Relaxed structures from a DFT study of Al(C2H5)3 adsorbed on Al-terminated D023-ZrAl3(110)

They can include metastable forms and reference structures, such as a clean host or a free molecule. Learned potentials proposed many of the starting structures, and made any amorphous part.

A slab (Al67C6H15Zr18), relaxed in rev-vdW-DF2 with the first 48 atoms held:
106
Lattice="12.1265 0 0 -0.2084 12.1247 0 0 0 27.5" pbc="T T F"
Al 6.063 0 6
Al 0.993 1.01 6
Al 8.05 2.021 6
Al 2.979 3.031 6
Al 10.036 4.042 6
Al 4.966 5.052 6
Al -0.104 6.062 6
Al 6.952 7.073 6
Al 1.882 8.083 6
Al 8.938 9.094 6
Al 3.869 10.104 6
Al 10.925 11.114 6
Al 3.529 0.505 7.417
Zr 10.662 1.439 7.417
Zr 5.437 2.602 7.417
Al 0.444 3.537 7.417
Al 7.502 4.546 7.417
Zr 2.508 5.481 7.417
Zr 9.41 6.644 7.417
Al 4.416 7.579 7.417
Al 11.474 8.588 7.417
Zr 6.481 9.523 7.417
Zr 1.256 10.685 7.417
Al 8.389 11.62 7.417
Al 6.063 0 8.834
Al 0.993 1.01 8.834
Al 8.05 2.021 8.834
Al 2.979 3.031 8.834
Al 10.036 4.042 8.834
Al 4.966 5.052 8.834
Al -0.104 6.062 8.834
Al 6.952 7.073 8.834
Al 1.882 8.083 8.834
Al 8.938 9.094 8.834
Al 3.869 10.104 8.834
Al 10.925 11.114 8.834
Zr 3.451 0.581 10.25
Al 10.584 1.516 10.25
Al 5.515 2.525 10.25
Zr 0.522 3.46 10.25
Zr 7.423 4.623 10.25
Al 2.43 5.558 10.25
Al 9.488 6.567 10.25
Zr 4.495 7.502 10.25
Zr 11.396 8.665 10.25
Al 6.403 9.599 10.25
Al 1.334 10.608 10.25
Zr 8.467 11.543 10.25
Al 6.061 0.003 11.552
Al 8.051 2.024 11.582
Al 10.033 4.039 11.582
Al -0.105 6.064 11.551
Al 3.866 10.103 11.62
Al 1.014 1.021 11.718
Al 2.967 3.021 11.715
Al 4.972 5.071 11.718
Al 6.931 7.062 11.72
Al 1.879 8.082 11.666
Al 8.954 9.105 11.711
Al 10.923 11.101 11.702
Zr 5.449 2.609 13.041
Zr 2.485 5.481 13.04
Zr 9.404 6.63 13.04
Zr 6.483 9.544 13.038
Zr 10.669 1.433 13.052
Zr 1.282 10.669 13.068
Al 3.507 0.553 13.362
Al 0.51 3.464 13.389
Al 7.423 4.624 13.433
Al 4.396 7.587 13.412
Al 11.443 8.605 13.361
Al 8.473 11.552 13.411
Al 6.125 0.033 14.174
Al 8.061 2.034 14.23
Al 10.022 4.03 14.232
Al 11.992 6.005 14.175
Al 3.97 10.157 14.402
Al 0.999 1.026 14.533
Al 2.973 3.017 14.538
Al 4.949 5.095 14.53
Al 6.909 7.091 14.536
Al 1.817 8.034 14.534
Al 8.954 9.088 14.522
Al 10.931 11.097 14.502
Al 1.83 10.568 15.849
H 4.824 9.631 16.43
C 1.604 7.865 16.594
C 3.948 10.29 16.6
H 2.624 5.938 16.696
H 0.589 7.428 16.662
H 5.226 12.071 16.657
H 11.049 11.307 17.035
H 3.662 7.301 17.124
C 2.634 6.911 17.212
H 1.527 8.757 17.244
C 4.424 11.596 17.25
H 3.833 0.223 17.337
H 3.379 9.692 17.333
H 1.382 0.169 17.624
C 1.048 11.195 17.585
H 11.515 9.762 17.775
C 11.7 10.848 17.807
H 2.438 6.727 18.282
H 4.834 11.424 18.258
H 1.657 10.801 18.419
H 11.323 11.221 18.773

A slab (Al67C6H15Zr18), relaxed in rev-vdW-DF2 with the first 48 atoms held:
106
Lattice="12.1265 0 0 -0.2084 12.1247 0 0 0 27.5" pbc="T T F"
Al 6.063 0 6
Al 0.993 1.01 6
Al 8.05 2.021 6
Al 2.979 3.031 6
Al 10.036 4.042 6
Al 4.966 5.052 6
Al -0.104 6.062 6
Al 6.952 7.073 6
Al 1.882 8.083 6
Al 8.938 9.094 6
Al 3.869 10.104 6
Al 10.925 11.114 6
Al 3.529 0.505 7.417
Zr 10.662 1.439 7.417
Zr 5.437 2.602 7.417
Al 0.444 3.537 7.417
Al 7.502 4.546 7.417
Zr 2.508 5.481 7.417
Zr 9.41 6.644 7.417
Al 4.416 7.579 7.417
Al 11.474 8.588 7.417
Zr 6.481 9.523 7.417
Zr 1.256 10.685 7.417
Al 8.389 11.62 7.417
Al 6.063 0 8.834
Al 0.993 1.01 8.834
Al 8.05 2.021 8.834
Al 2.979 3.031 8.834
Al 10.036 4.042 8.834
Al 4.966 5.052 8.834
Al -0.104 6.062 8.834
Al 6.952 7.073 8.834
Al 1.882 8.083 8.834
Al 8.938 9.094 8.834
Al 3.869 10.104 8.834
Al 10.925 11.114 8.834
Zr 3.451 0.581 10.25
Al 10.584 1.516 10.25
Al 5.515 2.525 10.25
Zr 0.522 3.46 10.25
Zr 7.423 4.623 10.25
Al 2.43 5.558 10.25
Al 9.488 6.567 10.25
Zr 4.495 7.502 10.25
Zr 11.396 8.665 10.25
Al 6.403 9.599 10.25
Al 1.334 10.608 10.25
Zr 8.467 11.543 10.25
Al 6.071 0.013 11.588
Al 8.037 2.014 11.573
Al 10.032 4.041 11.584
Al -0.099 6.065 11.589
Al 1.881 8.079 11.585
Al 3.871 10.111 11.583
Al 0.984 0.997 11.664
Al 2.957 3.012 11.745
Al 4.987 5.075 11.743
Al 6.964 7.086 11.668
Al 8.96 9.113 11.725
Al 10.905 11.09 11.725
Zr 10.644 1.449 13.041
Zr 2.513 5.48 13.039
Zr 9.438 6.631 13.048
Zr 6.471 9.554 13.045
Zr 1.267 10.656 13.039
Zr 5.434 2.611 13.101
Al 4.491 7.517 13.349
Al 3.414 0.599 13.378
Al 0.524 3.461 13.362
Al 7.404 4.665 13.391
Al 11.425 8.634 13.398
Al 8.446 11.565 13.417
Al 8.119 2.039 14.197
Al 10.049 4.053 14.236
Al -0.068 6.044 14.242
Al 1.901 8.055 14.236
Al 3.855 10.108 14.233
Al 5.826 12.094 14.229
Al 0.94 0.96 14.433
Al 6.997 7.14 14.437
Al 8.968 9.112 14.544
Al 10.914 11.084 14.542
Al 2.924 3.114 14.786
Al 4.869 5.144 14.775
Al 5.781 2.555 15.76
H 4.443 7.671 16.653
C 2.461 2.88 16.755
C 5.136 5.591 16.76
H 1.522 0.896 16.908
H 1.49 3.395 16.875
H 6.198 5.825 16.965
H 3.275 0.86 17.105
H 3.172 6.508 17.07
C 4.238 6.747 17.22
C 2.377 1.462 17.328
H 3.178 3.48 17.343
H 4.918 4.702 17.377
H 7.238 1.571 17.554
C 6.507 2.399 17.603
H 7.115 3.316 17.728
H 4.382 6.979 18.289
H 2.237 1.455 18.423
H 5.026 1.263 18.754
C 5.588 2.205 18.816
H 4.852 3.018 18.912
H 6.166 2.18 19.753

A slab (Al67C6H15Zr18), relaxed in rev-vdW-DF2 with the first 48 atoms held:
106
Lattice="12.1265 0 0 -0.2084 12.1247 0 0 0 27.5" pbc="T T F"
Al 6.063 0 6
Al 0.993 1.01 6
Al 8.05 2.021 6
Al 2.979 3.031 6
Al 10.036 4.042 6
Al 4.966 5.052 6
Al -0.104 6.062 6
Al 6.952 7.073 6
Al 1.882 8.083 6
Al 8.938 9.094 6
Al 3.869 10.104 6
Al 10.925 11.114 6
Al 3.529 0.505 7.417
Zr 10.662 1.439 7.417
Zr 5.437 2.602 7.417
Al 0.444 3.537 7.417
Al 7.502 4.546 7.417
Zr 2.508 5.481 7.417
Zr 9.41 6.644 7.417
Al 4.416 7.579 7.417
Al 11.474 8.588 7.417
Zr 6.481 9.523 7.417
Zr 1.256 10.685 7.417
Al 8.389 11.62 7.417
Al 6.063 0 8.834
Al 0.993 1.01 8.834
Al 8.05 2.021 8.834
Al 2.979 3.031 8.834
Al 10.036 4.042 8.834
Al 4.966 5.052 8.834
Al -0.104 6.062 8.834
Al 6.952 7.073 8.834
Al 1.882 8.083 8.834
Al 8.938 9.094 8.834
Al 3.869 10.104 8.834
Al 10.925 11.114 8.834
Zr 3.451 0.581 10.25
Al 10.584 1.516 10.25
Al 5.515 2.525 10.25
Zr 0.522 3.46 10.25
Zr 7.423 4.623 10.25
Al 2.43 5.558 10.25
Al 9.488 6.567 10.25
Zr 4.495 7.502 10.25
Zr 11.396 8.665 10.25
Al 6.403 9.599 10.25
Al 1.334 10.608 10.25
Zr 8.467 11.543 10.25
Al 12.021 6.062 11.547
Al 6.062 0.001 11.551
Al 8.053 2.023 11.582
Al 10.032 4.038 11.582
Al 1.882 8.085 11.637
Al 3.867 10.103 11.618
Al 1.012 1.016 11.717
Al 2.966 3.019 11.715
Al 4.974 5.074 11.721
Al 6.93 7.064 11.722
Al 8.953 9.108 11.717
Al 10.921 11.097 11.715
Zr 5.45 2.612 13.038
Zr 2.486 5.481 13.041
Zr 9.402 6.631 13.038
Zr 6.481 9.545 13.044
Zr 10.67 1.432 13.056
Zr 1.284 10.661 13.069
Al 3.5 0.558 13.359
Al 0.518 3.451 13.417
Al 7.421 4.626 13.434
Al 4.406 7.587 13.415
Al 11.43 8.615 13.371
Al 8.476 11.55 13.411
Al 6.124 0.035 14.168
Al 8.061 2.036 14.23
Al 10.023 4.032 14.228
Al 11.988 6.007 14.164
Al 1.818 8.009 14.442
Al 3.942 10.18 14.389
Al 1.017 0.995 14.537
Al 2.984 3.017 14.54
Al 4.948 5.094 14.542
Al 6.912 7.088 14.543
Al 8.956 9.09 14.539
Al 10.933 11.094 14.531
Al 1.824 10.205 15.957
H 4.842 0.35 16.421
H 4.876 9.92 16.432
H 0.008 6.538 16.619
H 2.413 7.069 16.554
C 1.71 7.924 16.59
C 3.905 10.409 16.652
H 11.676 8.216 16.93
C 0.34 7.471 17.11
C 4.156 11.828 17.179
H 11.881 10.652 17.349
H 2.177 8.543 17.376
H 0.822 12.035 17.405
H 3.429 0.211 17.46
H 3.551 9.774 17.485
C 0.813 10.933 17.519
H 4.814 11.824 18.063
H 0.363 7.257 18.192
C 1.227 10.556 18.946
H 1.162 9.471 19.121
H 2.262 10.862 19.168
H 0.584 11.037 19.701

A slab (Al67C6H15Zr18), relaxed in rev-vdW-DF2 with the first 48 atoms held:
106
Lattice="12.1265 0 0 -0.2084 12.1247 0 0 0 27.5" pbc="T T F"
Al 6.063 0 6
Al 0.993 1.01 6
Al 8.05 2.021 6
Al 2.979 3.031 6
Al 10.036 4.042 6
Al 4.966 5.052 6
Al -0.104 6.062 6
Al 6.952 7.073 6
Al 1.882 8.083 6
Al 8.938 9.094 6
Al 3.869 10.104 6
Al 10.925 11.114 6
Al 3.529 0.505 7.417
Zr 10.662 1.439 7.417
Zr 5.437 2.602 7.417
Al 0.444 3.537 7.417
Al 7.502 4.546 7.417
Zr 2.508 5.481 7.417
Zr 9.41 6.644 7.417
Al 4.416 7.579 7.417
Al 11.474 8.588 7.417
Zr 6.481 9.523 7.417
Zr 1.256 10.685 7.417
Al 8.389 11.62 7.417
Al 6.063 0 8.834
Al 0.993 1.01 8.834
Al 8.05 2.021 8.834
Al 2.979 3.031 8.834
Al 10.036 4.042 8.834
Al 4.966 5.052 8.834
Al -0.104 6.062 8.834
Al 6.952 7.073 8.834
Al 1.882 8.083 8.834
Al 8.938 9.094 8.834
Al 3.869 10.104 8.834
Al 10.925 11.114 8.834
Zr 3.451 0.581 10.25
Al 10.584 1.516 10.25
Al 5.515 2.525 10.25
Zr 0.522 3.46 10.25
Zr 7.423 4.623 10.25
Al 2.43 5.558 10.25
Al 9.488 6.567 10.25
Zr 4.495 7.502 10.25
Zr 11.396 8.665 10.25
Al 6.403 9.599 10.25
Al 1.334 10.608 10.25
Zr 8.467 11.543 10.25
Al 8.048 2.016 11.585
Al 10.038 4.047 11.588
Al 12.017 6.06 11.588
Al 1.887 8.085 11.585
Al 3.881 10.112 11.582
Al 5.847 12.112 11.583
Al 1.014 1.034 11.724
Al 2.957 3.01 11.725
Al 4.953 5.038 11.663
Al 6.932 7.049 11.744
Al 8.962 9.115 11.744
Al 10.938 11.128 11.663
Zr 10.651 1.469 13.04
Zr 5.447 2.575 13.044
Zr 2.479 5.492 13.04
Zr 9.406 6.648 13.041
Zr 1.282 10.675 13.044
Zr 6.488 9.515 13.104
Al 3.473 0.559 13.419
Al 0.492 3.49 13.396
Al 7.428 4.612 13.351
Al 4.512 7.462 13.387
Al 11.405 8.661 13.355
Al 8.506 11.527 13.383
Al 6.088 0.043 14.217
Al 8.063 2.023 14.237
Al 10.017 4.072 14.242
Al 11.992 6.081 14.242
Al 1.879 8.07 14.237
Al 3.823 10.08 14.214
Al 4.917 4.988 14.428
Al 10.986 11.165 14.427
Al 1.007 1.042 14.541
Al 2.949 3.017 14.541
Al 7.04 6.992 14.777
Al 9.015 9.013 14.78
Al 6.294 9.676 15.775
C 6.8 6.499 16.745
C 9.489 9.285 16.748
H 7.345 5.541 16.833
H 10.472 8.787 16.849
H 4.833 5.515 16.862
H 10.369 11.303 16.852
H 4.769 7.251 17.172
H 8.633 11.278 17.158
C 5.391 6.353 17.327
C 9.562 10.704 17.32
H 7.382 7.213 17.352
H 8.8 8.674 17.357
H 4.663 9.948 17.64
C 5.752 10.152 17.627
H 5.824 11.257 17.647
H 5.402 6.138 18.41
H 9.774 10.712 18.403
H 6.307 8.472 18.926
C 6.407 9.565 18.883
H 7.479 9.8 18.934
H 5.943 9.969 19.797

A slab (Al67C6H15Zr18), relaxed in rev-vdW-DF2 with the first 48 atoms held:
106
Lattice="12.1265 0 0 -0.2084 12.1247 0 0 0 27.5" pbc="T T F"
Al 6.063 0 6
Al 0.993 1.01 6
Al 8.05 2.021 6
Al 2.979 3.031 6
Al 10.036 4.042 6
Al 4.966 5.052 6
Al -0.104 6.062 6
Al 6.952 7.073 6
Al 1.882 8.083 6
Al 8.938 9.094 6
Al 3.869 10.104 6
Al 10.925 11.114 6
Al 3.529 0.505 7.417
Zr 10.662 1.439 7.417
Zr 5.437 2.602 7.417
Al 0.444 3.537 7.417
Al 7.502 4.546 7.417
Zr 2.508 5.481 7.417
Zr 9.41 6.644 7.417
Al 4.416 7.579 7.417
Al 11.474 8.588 7.417
Zr 6.481 9.523 7.417
Zr 1.256 10.685 7.417
Al 8.389 11.62 7.417
Al 6.063 0 8.834
Al 0.993 1.01 8.834
Al 8.05 2.021 8.834
Al 2.979 3.031 8.834
Al 10.036 4.042 8.834
Al 4.966 5.052 8.834
Al -0.104 6.062 8.834
Al 6.952 7.073 8.834
Al 1.882 8.083 8.834
Al 8.938 9.094 8.834
Al 3.869 10.104 8.834
Al 10.925 11.114 8.834
Zr 3.451 0.581 10.25
Al 10.584 1.516 10.25
Al 5.515 2.525 10.25
Zr 0.522 3.46 10.25
Zr 7.423 4.623 10.25
Al 2.43 5.558 10.25
Al 9.488 6.567 10.25
Zr 4.495 7.502 10.25
Zr 11.396 8.665 10.25
Al 6.403 9.599 10.25
Al 1.334 10.608 10.25
Zr 8.467 11.543 10.25
Al 6.066 0.002 11.559
Al 8.053 2.026 11.583
Al 10.035 4.044 11.584
Al 12.02 6.068 11.583
Al 1.888 8.084 11.556
Al 1.006 1.012 11.704
Al 2.968 3.016 11.714
Al 4.979 5.07 11.72
Al 6.935 7.064 11.719
Al 8.949 9.105 11.713
Al 3.869 10.098 11.681
Al 10.912 11.098 11.719
Zr 10.662 1.446 13.048
Zr 5.448 2.604 13.045
Zr 2.493 5.484 13.05
Zr 9.405 6.636 13.047
Zr 6.484 9.543 13.033
Zr 1.267 10.656 13.069
Al 3.506 0.517 13.398
Al 0.501 3.478 13.42
Al 7.426 4.624 13.433
Al 4.439 7.574 13.379
Al 11.393 8.638 13.361
Al 8.461 11.562 13.4
Al 6.104 0.02 14.195
Al 8.056 2.032 14.233
Al 10.027 4.042 14.238
Al 12.007 6.051 14.233
Al 1.83 8.056 14.196
Al 0.998 1.005 14.507
Al 2.98 3.008 14.52
Al 4.963 5.086 14.542
Al 6.91 7.095 14.539
Al 8.941 9.106 14.539
Al 10.913 11.118 14.533
Al 3.914 10.097 14.561
Al 1.414 10.538 16.051
H 4.642 8.841 16.588
C 4.169 9.842 16.589
H 11.891 8.67 16.727
H 6.083 10.887 16.747
H 1.394 8.022 16.782
H 2.616 0.716 16.934
H 0.144 1.253 17.071
C 0.789 8.909 17.072
H 3.278 9.707 17.227
C 5.099 10.866 17.247
H 4.685 11.887 17.206
C 1.707 12.08 17.323
C 0.637 0.634 17.843
H 2.235 11.612 18.176
H 11.799 12.026 18.171
H 5.287 10.635 18.31
C 0.817 9.031 18.603
H 0.838 1.301 18.699
H 1.832 9.233 18.981
H 0.175 9.853 18.954
H 0.467 8.11 19.097
